| crystal | symmetry | system | method | remark | energy of substitution [eV] |
|---|---|---|---|---|---|
| SrB2F8 | C2/m | Si substituting for B, 1 in 8 | DFT-PBEsol | - | 2.18 |
| Ca2Pd3Al4Ge | P-4m2 | Sr substituting for Ca, 1 in 8 | PET-MAD-S 1.6 (machine-learned potential) | - | 0.12 |
| Li8Rh4AlGa3 | P-43m | Cd substituting for Ga, 1 in 6 | DFT-PBEsol | - | 1.01 |
| Sn2Ge3C | P3m1, No. 156 | B incorporated on the C sublattice, 1 in 4 | PET-MAD-S 1.6 (machine-learned potential) | - | -1.30 |
| Y4HfN5 | I4/m | P substituting for N (next to 2 Hf and 4 Y), 1 in 15 | DFT-HSE06 | - | 2.08 |
| HfTiAsP | P6_3mc, No. 186 | Te incorporated on the P sublattice, 1 in 8 | DFT-HSE06 | - | 2.36 |
| eta2-AlCu | - | Pd incorporated on the Cu sublattice (site 2 of 3), 1 in 15 | PET-OMat-S (machine-learned potential) | - | -1.29 |
| Ba2TiMoO6 | I4/mmm, No. 139 | Cl incorporated on the O sublattice, 1 in 18 | r2SCAN+rVV10 | doubtful: it includes the strain energy of another functional's geometry | 3.87 |
| delafossite AgAlO2 | R-3m | H substituting for O, 1 in 14 | r2SCAN+rVV10 | - | 5.12 |
| IrO2 | P42/mnm | Pb substituting for Ir, 1 in 8 | DFT (LDA) | doubtful: it includes the strain energy of another functional's geometry | 0.90 |
| cubic Laves phase PuRh2 | - | Pd incorporated on the Rh sublattice, 1 in 16 | DFT-PBEsol | - | 0.00 |
| ThPdPb | F-43m, No. 216 | Co incorporated on the Pd sublattice, 1 in 8 | r2SCAN+rVV10 | - | 1.82 |
| TiIrCuAl | F-43m, No. 216 | Co incorporated on the Ir sublattice, 1 in 8 | DFT-PBEsol | - | 0.97 |
| Hf4SbAs2P | P-6m2, No. 187 | Bi incorporated on the Sb sublattice, 1 in 4 | DFT-HSE06 | - | 0.80 |
| La5Cu2Bi | I4/mcm, No. 140 | Y incorporated on the La sublattice (12-fold site), 1 in 20 | DFT-HSE06 | doubtful: the cells may differ in a second way, such as a distortion that only some of them made, so their differences needn't come from the stated change | -0.05 |
| Ag2HgSiS4 | Pmn21 | Sb substituting for Hg, 1 in 4 | DFT (LDA) | doubtful: it includes the strain energy of another functional's geometry | 1.23 |
| Ir2Zn2Ga | P4/mbm | Sn substituting for Zn, 1 in 12 | DFT-HSE06 | - | 0.42 |
| ZrRuSb | F-43m, No. 216 | Pb incorporated on the Sb sublattice, 1 in 8 | DFT-PBEsol | - | 1.59 |
| omega-phase Ti | - | substitutional Ag (14-fold site), 1 in 36 | DFT (LDA) | doubtful: it includes the strain energy of another functional's geometry | 0.27 |
| VMnFeAl | F-43m, No. 216 | Sn incorporated on the Al sublattice, 1 in 8 | optB88-vdW | doubtful: it includes the strain energy of another functional's geometry | 1.41 |
| HfTi9Ge6 | P312, No. 149 | C incorporated on the Ge sublattice, 1 in 12 | SOGGA | doubtful: it includes the strain energy of another functional's geometry | 2.15 |
| Ga4Al3Sb7 | P1 | Zn substituting for Al (site 1 of 2), 1 in 6 | r2SCAN+rVV10 | doubtful | 0.53 |
| Ca2MnI6 | - | S substituting for I in a sheet, 1 in 24 | DFT-r2SCAN | - | 1.37 |
| CuMoO4-III | - | Li incorporated on the Mo sublattice, 1 in 4 | r2SCAN+rVV10 | not the ground state; doubtful: it includes the strain energy of another functional's geometry | 8.22 |